DFT results

## Mg2AgAu (space group Fm-3m)
r²SCAN results
interband ε_2 at 0.5 eV: 36
interband ε_2 at 0.75 eV: 14
interband ε_2 at 1 eV: 16
interband ε_2 at 1.25 eV: 22
interband ε_2 at 1.5 eV: 18
interband ε_2 at 2 eV: 24

## CuCdAsO5H (space group Pnma, no. 62)
r²SCAN results
effective electron mass in the c direction: 5.6 m0
m_e* along b: 7.5 m0
electron effective mass along a: 11 m0

## Mg2K3AsO6 (space group C2/m, no. 12)
HSE results
calculated direct band gap: 5.12 eV
calculated band gap with SOC: 4.88 eV

## lanthanum gold silicide LaAuSi2 (space group Cmcm, no. 63)
r²SCAN results
unscreened intraband plasma energy: 3.59 eV
minimum Drude plasma frequency over polarization directions: 2.69 eV
energy of the lowest-lying plasmon: 13.34 eV
localised surface plasmon Q factor (−ε_1/ε_2) for 633 nm light: 0.13
solar absorptance of an opaque sample: 41 %
visible light transmittance of a 10 nm film: 27 %

## K3PO4 (potassium phosphate tribasic) (space group Pnma, no. 62)
r2SCAN shifted to the HSE06 gap results
refractive index n_a at 589 nm: 1.55
index of refraction for b-polarized light (589 nm): 1.54
n (E ∥ c, λ = 589 nm): 1.55
expt.: refractive index 1.5

## YPt2CuAl (space group I-4m2)
r²SCAN results
L* (CIELAB colour): 78
CIELAB a*: 5
b* value: 5
chroma (C*_ab): 7

## lanthanum magnesium iridium phosphide La2MgIr3P4 (space group P-4m2, no. 115)
r²SCAN results
magnitude of the Mg quadrupole coupling constant: 0.696 MHz
highest Mg NQR frequency: 0.209 MHz

## intermetallic HfNbMn2 (space group P4/mmm, no. 123)
r²SCAN results
enthalpy of formation: -0.01 eV per atom

## intermetallic ZrTi2Pt9 (space group P4/mmm, no. 123)
r²SCAN results
Zr 4d PDOS at E_F (states/eV/Zr atom): 0.13
Ti 3d PDOS at E_F (states/eV/Ti atom): 0.55
Pt 5d PDOS at E_F (states/eV/Pt atom): 0.058

## Ba2GeAsP (space group P21/m)
r2SCAN+rVV10 results
intensity reflection coefficient at 450 nm: 32 %
intensity reflection coefficient at 550 nm: 32 %
intensity reflection coefficient at 633 nm: 34 %
intensity reflection coefficient at 650 nm: 37 %

## zirconium niobium gallium carbide ZrNb3Ga2C2 (space group P3m1, no. 156)
r²SCAN results
Zr 4d orbital occupancy per atom: 3.0
zirconium 4d band centre (filled states only, Fermi level at zero): -2.90 eV
Nb 4d orbital occupancy per atom: 4.1
niobium 4d band centre (filled states only, Fermi level at zero): -3.18 eV
Ga 4s orbital occupancy per atom: 1.2
gallium 4s band centre (filled states only, Fermi level at zero): -6.33 eV

## potassium samarium bismuth sulfide K4Sm3BiS8 (space group R-3m, no. 166)
r2SCAN+rVV10 results
effective mass of electrons in the (001) plane: 0.64 m0
effective electron mass in the c direction: 0.80 m0